formula; case; method; remark; theoretical dopant-induced band-gap change ΔE_g between host-derived band edges [eV]
crystalline Si₃Ge (P-4m2) with 3.8×10²⁰ cm⁻³ of Ga impurities at 1.04% Si-site occupancy; ordered alloy, periodic array of neutral dopants, site beside 2 Si and 2 Ge, at the undoped r2SCAN lattice, site symmetry mm2, no spin-orbit coupling; TASK on r2SCAN geometries; "the same calculation in HSE06 missed its lab check; another form is close in energy, and other methods may prefer it"; -0.050
germanium-doped GaAs (F-43m) with a dopant concentration of 3.4×10²⁰ atoms/cm³ (1.56% of the gallium replaced); periodic charge-neutral doping, pristine r2SCAN lattice constants, SOC not included; r2SCAN; the same calculation in HSE06 missed its lab check; -0.116
tin-doped SiGe (F-43m) with a dopant concentration of 7.3×10²⁰ atoms/cm³ (3.12% of the germanium replaced); chemically ordered alloy, periodic neutral impurities, r2SCAN lattice of the undoped host, spin-orbit coupling neglected; HSE06 on r2SCAN geometries; this method missed its lab check; -0.023
InGaZnO₄ (R3m) containing 1.4×10²¹ cm⁻³ of Hf_Zn defects (11.1% of Zn sites); Ga and Zn on separate crystal planes, periodically arranged neutral dopants, cell fixed to the undoped r2SCAN one, spin-orbit interaction omitted; TASK on r2SCAN geometries; the same calculation in HSE06 missed its lab check; 0.066